Relaxed structures from a DFT study of interstitial O near the interface of HfO2/SiO2 on Si(001)

They can include metastable forms and reference structures, such as a clean host or a free molecule. Learned potentials proposed many of the starting structures, and made any amorphous part.

A periodic cell (H8Hf66O261Si244, charge -1, net moment 1 μB), relaxed in HSE06:
579
Lattice="10.8885 10.8885 0 -10.8885 10.8885 0 1.0762 -0.3654 37.9438" pbc="T T T"
O -2.546 8.085 0.221
O -8.014 13.588 0.172
O 2.874 13.586 0.17
O -2.547 18.975 0.225
Si -1.41 9.243 0.262
Si -6.842 14.717 0.295
Si 4.046 14.714 0.293
Si -1.41 20.133 0.263
Si 1.61 1.708 0.427
Si 2.02 7.032 0.363
Si -6.763 9.371 0.443
Si 4.126 9.366 0.442
Si 1.609 12.592 0.425
Si 2.021 17.924 0.366
Si -3.673 6.953 0.5
Si -3.673 17.841 0.503
Si -1.695 3.549 0.629
Si -3.371 12.662 0.578
Si 7.519 12.661 0.578
Si -1.696 14.439 0.631
Si 0.262 8.125 1.547
Si 0.262 19.015 1.549
Si -8.044 10.922 1.635
Si 2.844 10.918 1.632
Si 3.035 5.439 1.718
Si -2.392 10.88 1.714
Si 8.497 10.88 1.719
Si -5.2 13.647 1.671
Si 5.688 13.645 1.669
Si 3.038 16.327 1.715
Si -2.566 5.362 1.806
Si -5.235 8.17 1.76
Si 5.653 8.169 1.763
Si -2.566 16.251 1.811
Si 0.117 2.738 1.868
Si 0.118 13.624 1.865
Si -1.083 6.769 2.998
Si -9.342 9.507 3.008
Si 1.546 9.505 3.006
Si -6.598 12.243 2.992
Si 4.291 12.241 2.988
Si -1.082 17.658 3.001
Si 1.578 4.134 3.078
Si -6.531 6.772 3.129
Si 4.354 6.772 3.132
Si -3.833 9.546 3.056
Si 7.055 9.546 3.059
Si 1.58 15.021 3.072
Si -1.089 1.265 3.199
Si -3.946 4.081 3.167
Si -1.088 12.15 3.195
Si -3.946 14.969 3.172
Si -2.521 2.682 4.445
Si 0.229 5.464 4.448
Si -2.461 8.137 4.377
Si -7.956 8.162 4.392
Si 2.929 8.163 4.396
Si -5.236 10.888 4.393
Si 5.65 10.89 4.395
Si -7.941 13.605 4.391
Si -2.518 13.564 4.444
Si 2.949 13.602 4.385
Si 0.234 16.349 4.444
Si -2.461 19.026 4.381
Si -5.228 5.441 4.542
Si -10.614 10.81 4.504
Si 0.274 10.806 4.501
Si -5.233 16.329 4.546
Si -1.136 4.064 5.782
Si 4.271 4.053 5.82
Si -3.809 6.806 5.809
Si 1.585 6.816 5.792
Si -6.577 9.511 5.768
Si -1.13 9.465 5.804
Si 4.305 9.516 5.77
Si -9.262 12.232 5.798
Si -3.88 12.217 5.79
Si 1.626 12.23 5.792
Si 7.003 12.225 5.791
Si -1.131 14.947 5.776
Si 4.274 14.941 5.81
Si -3.814 17.695 5.811
Si 1.592 17.701 5.785
Si -1.129 20.358 5.806
Si 0.234 2.702 7.144
Si -5.201 8.158 7.149
Si 5.684 8.168 7.149
Si -2.5 10.848 7.129
Si 8.386 10.86 7.126
Si -5.223 13.583 7.147
Si 0.238 13.584 7.141
Si 2.934 16.329 7.144
Si -2.476 5.421 7.175
Si 2.926 5.446 7.153
Si 0.226 8.13 7.18
Si -7.909 10.874 7.166
Si 2.972 10.881 7.17
Si 5.661 13.592 7.151
Si -2.478 16.298 7.163
Si 0.232 19.014 7.169
Si -1.148 1.334 8.489
Si -3.865 4.053 8.513
Si 1.581 4.083 8.511
Si -6.563 6.771 8.502
Si 4.318 6.786 8.502
Si -9.283 9.489 8.501
Si -3.829 9.502 8.52
Si 1.591 9.504 8.51
Si 7.048 9.527 8.517
Si -6.537 12.226 8.531
Si -1.145 12.215 8.486
Si 4.335 12.245 8.534
Si -3.858 14.928 8.508
Si 1.588 14.971 8.5
Si -1.13 17.66 8.527
Si -1.122 6.773 8.553
Si 2.992 2.746 9.839
Si 11.091 10.83 9.824
Si -5.214 5.41 9.887
Si 0.23 5.414 9.912
Si 5.675 5.41 9.859
Si -7.904 8.139 9.869
Si -2.496 8.13 9.911
Si 8.388 8.139 9.876
Si 2.979 8.166 9.87
Si 0.195 10.842 9.851
Si -5.162 10.865 9.886
Si 5.719 10.905 9.888
Si -2.515 13.546 9.875
Si 2.983 13.65 9.859
Si 8.376 13.575 9.875
Si 0.219 16.296 9.877
Si 1.619 1.32 11.064
Si 1.586 12.251 11.093
Si -1.175 4.049 11.233
Si 1.623 6.796 11.227
Si 7.001 6.786 11.219
Si -6.481 9.466 11.217
Si 4.372 9.535 11.213
Si 9.736 9.497 11.25
Si -1.183 14.942 11.202
Si 1.592 17.672 11.204
Si 4.357 4.065 11.273
Si -3.863 6.753 11.262
Si -1.152 9.5 11.287
Si -3.825 12.181 11.317
Si 7.045 12.248 11.317
Si 4.341 14.971 11.31
Si 0.244 2.605 12.412
Si -7.872 10.906 12.406
Si 3.002 10.987 12.438
Si 0.196 13.525 12.452
Si -2.52 5.41 12.65
Si 3.014 5.49 12.6
Si 0.274 8.157 12.595
Si 5.693 8.164 12.622
Si -2.546 16.312 12.571
Si 2.954 16.376 12.615
Si 0.242 19.022 12.576
Si -5.175 8.093 12.685
Si 8.365 10.816 12.669
Si -5.183 13.564 12.666
Si 5.705 13.618 12.732
Si -2.533 10.769 12.752
Si 1.624 3.972 13.687
Si -9.157 9.523 13.743
Si 1.529 14.923 13.748
Si 1.699 9.618 13.768
Si -1.07 6.763 13.936
Si -6.552 12.114 13.935
Si 9.89 12.11 13.869
Si -1.085 12.191 13.932
Si -1.165 17.681 13.911
Si 4.284 12.234 13.996
Si -3.87 14.974 14.031
Si 4.223 17.769 14.044
Si 4.266 6.921 14.053
Si 7.017 9.474 14.114
Si 7.099 14.925 14.144
Si -3.836 9.343 14.224
Si 0.148 5.11 15.036
Si 0.631 0.113 15.147
Si 2.695 2.445 15.068
Si 0.014 16.058 15.082
Si -2.008 2.827 15.166
Si 3.324 8.805 15.233
Si 5.145 10.411 15.23
Si 0.602 11.113 15.176
Si 2.644 13.474 15.172
Si -2.167 13.812 15.203
Si 5.862 5.749 15.299
Si -7.574 8.706 15.26
Si -5.743 10.316 15.262
Si 8.228 7.848 15.416
Si -2.499 7.735 15.545
O 1.608 1.342 15.586
O -0.931 3.997 15.61
O 7.07 6.752 15.735
O 1.598 12.316 15.656
O -1.075 14.953 15.67
O -3.514 6.56 16.024
H 0.933 5.73 16.123
Si -4.257 5.133 16.227
H 0.777 16.719 16.161
O 3.139 3.252 16.402
O 8.46 12.928 16.548
O -2.691 12.997 16.518
O 3.022 14.327 16.505
O 0.346 21.086 16.542
O 0.349 10.278 16.56
H 5.458 10.796 16.636
O 5.132 5.387 16.706
O 2.581 8.758 16.724
H -5.484 10.775 16.656
O 2.497 19.479 16.703
O -1.726 8.151 16.937
O 5.208 16.403 16.916
O -2.006 19.056 16.888
O -3.502 4.2 17.326
Si 1.282 20.192 17.54
Si 1.395 9.521 17.558
O -4.43 14.362 17.82
Si 8.175 13.791 17.901
O -1.061 16.818 17.939
Si 2.695 3.33 17.957
O -0.606 5.999 18.02
Si -3.081 13.501 18.011
Si 2.437 14.602 17.997
O 0.84 14.919 17.959
O 1.267 4.075 18.117
Si -5.521 15.504 18.097
Si -1.181 18.421 18.143
Si -0.887 7.585 18.216
O 0.3 19.075 18.177
O 0.503 8.412 18.338
O -1.314 3.444 18.506
O -8.221 12.727 18.539
O -1.785 14.336 18.533
Si 4.778 16.52 18.487
O 3.924 4.131 18.647
O 2.095 10.587 18.557
Si -0.565 15.421 18.615
O 3.282 15.865 18.589
Si -0.163 4.579 18.702
O -8.948 10.209 18.703
O 2.688 13.228 18.813
O -3.524 12.292 18.958
O 7.366 12.846 18.953
O -5.918 7.146 19.068
O 6.017 5.559 19.233
O 5.809 15.597 19.334
Si -8.861 11.617 19.513
Si 2.08 11.907 19.52
O -1.757 7.798 19.588
O -1.971 18.702 19.552
O 0.522 1.237 19.844
O 0.518 12.237 19.839
O -4.274 9.923 19.903
O 6.564 10.35 19.884
Si -3.413 11.272 20.219
Si 7.426 11.727 20.159
O -0.283 15.697 20.169
O -0.048 4.833 20.273
O 9.009 11.356 20.315
O -1.777 11.115 20.358
Hf -5.073 8.184 20.552
Si 6.36 15.625 20.844
Si -4.541 16.163 20.793
O -8.039 11.494 20.876
O 2.901 11.617 20.87
Si -0.56 1.07 21.004
Si -0.558 11.951 20.99
O -3.032 4.241 21.087
O -3.132 15.475 21.135
Si -1.727 18.936 21.145
Si -1.821 7.96 21.199
Hf 5.98 8.968 21.187
O -4.567 6.292 21.357
O 6.355 6.775 21.43
O -5.682 15.183 21.416
O -0.479 19.809 21.449
O 3.162 5.868 21.619
O -3.827 11.928 21.625
O 6.98 12.275 21.603
O -3.333 8.317 21.747
O 5.255 14.771 21.675
O 3.426 16.678 21.686
Hf -1.154 4.474 21.816
O 4.149 8.323 21.777
O -0.933 13.333 21.837
Hf -1.235 15.399 21.813
O -0.81 2.449 21.879
O -6.568 8.279 21.89
O 7.833 8.688 21.935
O -0.844 8.967 21.883
O -1.657 6.525 21.987
O 1.522 7.884 22.019
O -1.637 17.534 22.016
O 1.681 18.67 22.024
O 2.83 3.223 22.172
Si 3.812 4.488 22.175
O 2.723 14.134 22.247
Si 2.972 7.325 22.281
O 10.876 11.14 22.294
O 0.126 11.214 22.267
Si 3.874 15.246 22.307
Si 3.111 18.122 22.338
O 5.423 10.326 22.54
O -5.965 10.729 22.692
Hf -7.675 11.947 22.767
Hf 3.054 11.992 22.8
Hf 0.701 20.136 23.035
O 0.38 4.862 23.149
Hf 0.63 9.303 23.121
O 0.327 15.746 23.133
Hf -3.404 6.646 23.24
Hf 7.524 6.725 23.274
O -8.367 10.004 23.329
O 2.569 10.032 23.261
Hf -4.454 11.819 23.495
Hf 6.544 11.828 23.491
O 4.814 12.861 23.594
O 1.551 1.841 23.691
O 1.494 12.746 23.74
O -6.001 13.106 23.676
O 3.757 4.755 23.82
O -4.454 5.02 23.85
O -4.466 15.998 23.787
Hf -0.456 1.556 23.915
O -2.056 4.866 23.908
Hf -0.535 12.488 23.902
O 3.784 15.51 23.94
O -2.09 15.834 23.916
O 3.286 7.343 23.962
O 5.839 7.686 24.026
Hf -6.405 9.262 24.016
O 8.382 12.9 23.985
O -2.547 12.99 23.963
O 3.352 18.133 23.999
Hf 1.82 3.843 24.149
O -5.025 7.6 24.05
Hf 4.41 9.271 24.094
Hf 1.763 14.765 24.197
O 0.525 7.87 24.614
O 0.555 18.745 24.561
Hf -0.513 6.061 24.697
O -2.232 7.433 24.721
O 10.625 10.637 24.719
O -0.309 10.68 24.707
Hf -0.519 16.981 24.704
O -4.629 10.171 24.772
O -2.205 18.394 24.751
O 6.177 10.235 24.867
Hf 5.001 6.004 24.956
Hf 7.494 14.532 25.018
Hf -3.446 14.566 24.967
Hf 5.026 16.854 25.017
O 3.654 11.276 25.074
O -7.191 11.355 25.094
O 0.079 3.107 25.241
O 0.04 13.996 25.254
O 1.32 16.433 25.444
O 1.324 5.54 25.45
O 6.535 12.634 25.504
O -4.341 12.585 25.56
Hf 4.494 13.142 25.706
Hf -6.374 13.166 25.764
O 2.673 3.08 25.89
O -7.216 8.848 25.924
O 2.65 13.925 25.903
O -5.33 14.995 25.904
Hf 2.109 7.364 25.962
O 3.678 8.824 25.992
O 5.56 14.946 25.98
Hf 2.133 18.273 25.95
O 6.659 6.337 26.318
O -4.236 6.315 26.358
O 3.71 6.092 26.474
O -2.317 9.789 26.488
O 8.575 9.814 26.502
O 3.706 16.985 26.5
O -1.164 6.035 26.577
O -1.155 16.936 26.581
Hf -2.631 7.613 26.731
Hf -4.099 10.703 26.685
Hf 6.794 10.694 26.727
Hf 8.258 7.63 26.757
O 1.242 9.159 26.838
Hf -0.403 10.464 26.763
Hf 10.503 10.474 26.755
O 1.244 20.042 26.83
O 1.426 0.819 26.857
O -2.93 3.793 26.921
Hf -7.887 10.517 26.852
Hf 2.985 10.511 26.891
O 1.413 11.693 26.858
O -2.949 14.677 26.877
O -0.991 1.498 27.035
O -0.997 12.374 27.04
Hf 0.898 2.757 27.123
Hf 0.887 13.63 27.153
O 4.661 11.835 27.338
O -6.199 11.775 27.368
O -4.449 8.891 27.531
O 6.468 8.878 27.549
Hf -4.419 4.947 27.91
Hf -4.423 15.833 27.855
O 1.896 6.94 28.038
O -0.946 7.967 27.987
O 1.895 17.836 28.029
O -0.953 18.86 28.004
O -0.536 3.954 28.194
O -3.646 12.022 28.177
O 7.226 12.068 28.166
O -0.555 14.839 28.189
O 2.199 3.825 28.31
O 2.189 14.73 28.31
Hf -2.072 13.421 28.35
Hf 8.844 13.422 28.373
O -6.007 14.541 28.389
Hf 3.322 5.514 28.451
O -2.897 6.207 28.548
O 4.862 14.6 28.5
Hf 3.326 16.417 28.475
O -2.904 17.089 28.53
Hf -0.97 5.902 28.712
Hf -0.973 16.79 28.717
O -5.716 6.441 28.837
O 5.17 6.419 28.82
O -8.128 9.732 28.828
O -0.297 10.36 28.85
Hf 0.795 8.545 28.948
O 2.74 9.735 28.854
O 10.602 10.36 28.852
Hf 0.806 19.435 28.94
Hf -5.324 12.753 29.19
Hf 5.561 12.793 29.195
O 0.888 1.907 29.371
Hf -5.155 8.389 29.365
Hf 5.734 8.36 29.369
O 0.903 12.795 29.354
O -3.636 14.378 29.393
O 7.264 14.379 29.413
O 5.362 10.509 29.64
O -5.522 10.524 29.689
O -7.2 12.419 29.892
O 3.695 12.419 29.898
O 0.138 6.973 30.092
O 0.142 17.865 30.091
Hf 2.335 3.006 30.184
O -1.653 12.788 30.242
Hf 2.341 13.905 30.181
O 9.231 12.774 30.262
O 2.885 5.142 30.353
O 7.339 8.246 30.367
O -3.548 8.264 30.361
O 2.86 16.044 30.366
Hf -7.345 10.383 30.503
Hf 3.564 10.387 30.507
Hf -0.026 11.41 30.557
Hf 10.868 11.402 30.563
O -1.373 4.652 30.777
O -1.372 15.547 30.775
O -6.513 8.506 30.882
O 4.39 8.507 30.888
O 0.887 9.387 30.861
O 0.921 20.274 30.857
O -5.057 13.395 31.241
O 5.84 13.382 31.25
Hf 7.906 14.145 31.391
Hf -2.99 14.152 31.371
O 1.919 0.868 31.612
O 1.913 11.754 31.605
O 1.058 3.723 31.659
O 1.056 14.601 31.657
Si -3.197 8.445 31.923
Si 7.697 8.439 31.927
O 3.503 3.423 32.049
Si -0.318 4.514 31.978
O 3.51 14.316 32.041
Si -0.317 15.4 31.975
O -3.83 4.935 32.1
Hf 0.252 7.891 32.114
O -3.828 15.829 32.095
Hf 0.263 18.779 32.11
O 2.386 7.242 32.248
O -1.736 7.886 32.174
O -1.727 18.775 32.172
O -3.441 9.985 32.324
O 7.45 9.982 32.319
O -1.025 11.01 32.259
O 9.87 10.995 32.267
O 2.385 18.129 32.258
Hf 2.505 5.216 32.435
Hf 2.504 16.105 32.444
Si -6.078 13.51 32.509
Si 4.81 13.506 32.509
O 0.338 5.844 32.603
O -3.073 12.632 32.631
O 7.821 12.624 32.648
O 0.342 16.729 32.6
O -4.387 7.615 32.75
O -7.691 9.865 32.701
O 3.195 9.864 32.694
O 6.508 7.614 32.76
O 4.729 5.984 32.947
Hf -6.84 7.983 32.941
Hf 4.045 7.98 32.945
Si -2.487 11.168 32.916
Si 8.407 11.157 32.922
O -6.666 12.043 32.899
O 4.214 12.04 32.891
O 4.726 16.87 32.947
Si -8.166 11.385 32.994
Si 2.713 11.382 32.988
O -1.089 3.604 33.11
Si -4.516 5.968 33.096
Si 6.376 5.967 33.099
O -1.086 14.495 33.111
O 0.281 8.716 33.926
O -5.476 14.21 33.856
O 5.411 14.202 33.857
O 0.283 19.602 33.924
O 1.909 0.795 34.322
O 1.904 11.68 34.318
O 2.437 5.229 34.402
O 2.436 16.116 34.411
O -3.708 5.867 34.514
O -2.62 10.981 34.542
O 8.27 10.966 34.548
O -3.704 16.749 34.516
Si -0.893 3.445 34.76
O 3.413 7.645 34.811
Si -0.891 14.337 34.76
O 3.418 18.533 34.81
O 0.628 2.892 35.128
O 0.628 13.778 35.129
O -1.268 4.911 35.319
O -1.632 7.462 35.261
O -2.081 13.403 35.286
O 8.81 13.394 35.286
O -1.26 15.803 35.32
O -1.63 18.351 35.261
O 3.486 2.53 35.363
Si 2.448 6.475 35.424
Si -0.137 8.135 35.359
O 3.486 13.409 35.36
Si -5.779 13.681 35.38
Si 5.11 13.672 35.38
Si 2.452 17.367 35.427
Si -0.135 19.025 35.358
Si 1.957 1.949 35.466
Si -2.414 6.064 35.485
O -4.679 12.469 35.52
O 6.211 12.461 35.519
Si 1.956 12.833 35.464
Si -2.41 16.952 35.486
Si -3.068 12.143 35.564
Si 7.822 12.134 35.565
O 0.941 6.992 35.727
O 0.945 17.885 35.731
O -0.085 9.206 36.615
O -5.452 14.67 36.639
O 5.437 14.664 36.637
O -0.087 20.095 36.616
O 1.88 1.241 36.924
O 2.876 5.906 36.891
O 1.88 12.123 36.922
O 2.88 16.798 36.894
O -3.037 6.001 36.985
O -3.033 16.889 36.987
O -2.74 11.677 37.069
O 8.149 11.672 37.071
H -0.136 3.613 37.247
H -5.036 9.582 37.18
H 5.854 9.576 37.18
H -0.138 14.505 37.249
O -6.769 7.876 37.913
O 4.121 7.871 37.91
